According to r2SCAN+U, NaPuO(AsO4) [C2/c] has an electric field gradient V<sub>zz</sub> at Na of -1.58 ×10²¹ V/m², an electric field gradient asymmetry η at the sodium nucleus of 0.56, an absolute value of eQV_zz/h at the sodium nucleus of 3.98 MHz, a highest NQR transition frequency for Na of 2.09 MHz, an electric field gradient V<sub>zz</sub> at As of -1.39 ×10²¹ V/m² and an electric field gradient asymmetry η at the arsenic nucleus of 0.60.
At the r2SCAN+U level, LaCrMoO6 [P-31c] shows a shortest Mo–O bond length of 1.92 Å, a shortest Cr–O bond length of 1.97 Å and a shortest La–O bond length of 2.45 Å.
According to r2SCAN+rVV10, C<sub>30</sub>H<sub>18</sub>O<sub>6</sub> [P-1] has an effective mass m<sub>n</sub>* for electrons 2° away from the c axis of 2.2 m_e, an electron effective mass along a direction 13° from [100] of 9.2 m_e and an electron effective mass at 7° from the normal to the ac plane of 37 m_e.
At the r2SCAN level, BaPtGe [Pnma] shows an absorption cross section per particle volume (C<sub>abs</sub>/V) for a small sphere immersed in water, 400 to 700 nm of 23 μm²/μm³ and an absorption cross section per particle volume (C<sub>abs</sub>/V) for a small sphere immersed in water, 700 to 1350 nm of 5.2 μm²/μm³.
According to r2SCAN, PtCuIn<sub>4</sub> [P4/mmm] has an unscreened plasma energy of the conduction electrons of 7.39 eV, a lowest of the three principal unscreened plasma energies of 7.20 eV, an energy of the lowest plasmon mode of 12.34 eV, a plasmonic figure of merit −ε′/ε″ at 633 nm of 0.53, a solar absorptivity of the opaque material of 25 % and a T<sub>lum</sub> (film thickness 10 nm) of 24 %.
At the r2SCAN level, CaZnGe [P-6m2] shows a bulk modulus of 56 GPa.
According to r2SCAN, Sr<sub>2</sub>RhIrO<sub>6</sub> [C2/m] has a cell volume per atom of 12.3 Å^3/atom.
According to r2SCAN+rVV10, Ba2CdBiAs [Cmc21] has an E<sub>hull</sub> of 3 meV atom⁻¹, an E<sub>coh</sub> of 3.33 eV per atom, a density of 6.25 g/cc and a SOC-corrected formation energy of -1.053 eV per atom.